Calculated properties

Q: What does PBE give for LiCaHSiO4 in P21, No. 4?
A: The volume is 11.1 Å³ per atom.

Q: What does r2SCAN give for CaF2-type NiSi2 (111) (15.6 Å slab)?
A: The density of states within about 0.2 eV of the Fermi level is 0.290 states/eV per atom.

Q: What does PW91 give for MgLa2Ni2 in P4/mbm, No. 127?
A: The density of states within about 0.4 eV of the Fermi level is 0.730 states/eV per atom.

Q: What does PBE+rVV10L give for TiSeTe in P3m1, No. 156?
A: The density of states within about 0.2 eV of the Fermi level is 0.423 states/eV per atom and the mean Fermi velocity is 3.897 10⁵ m/s.

Task: estimate the LDA result for KZn2Ga2 (100) in P4/nmm, No. 129 (4.4 Å slab).
Answer: surface energy 0.74 J/m²

Q: What does PBE give for the (100) surface of Zr3Ga2 in P4/mbm (10.9 Å film)?
A: The density of states within about 0.2 eV of the Fermi level is 1.281 states/eV per atom.

Q: What does LDA give for alpha-AgAlO2 (11-20) (8.6 Å slab)?
A: The electron affinity is 4.11 eV.

Task: estimate the PBE result for YSc2Al2N5 in R3m, No. 160.
Answer: lattice constant a 3.148 Å and lattice constant c 38.18 Å